Q: What does DFT-HSE06 give for C3N3Ti4V2 (space group P4mm, #99)?
A: The average DOS within approximately ±0.4 eV of the Fermi level is 0.313 states/eV per atom.